At the GGA-PBEsol level, triclinic Cs1 Sb2 Se4 [P1̄, no. 2] ((001) biaxial strain, ε = +3%) shows a maximum first-shell Cs–neighbour separation r_max of 4.396 Å and an out-of-plane strain ε⊥ for the (001) orientation of -2.483 %.
At the GGA-PBEsol level, orthorhombic Mo2 Si4 Ta3 Zr3 [Amm2, no. 38] (+2.4% [100]/[001] shear strain) shows a calculated VBM–CBM gap of 0.0 eV.
According to GGA-PBE, trigonal Cu6 Se5 Te1 [P3m1, no. 156] ((0001) biaxial strain, ε = +2%) has a cell length a of 4.122 Å, a unit-cell parameter c of 17.74 Å, a mass density of 5.751 g/cm^3, a mean NN distance of 2.440 Å, a shortest center-to-vertex distance in the Cu coordination polyhedron of 2.391 Å and a maximum first-shell Cu–neighbour separation r_max of 2.548 Å.
At the GGA-PBE level, cubic Fe6 Ga2 Sm3 [Im3̄m, no. 229] shows a volume of 17 Å^3/atom.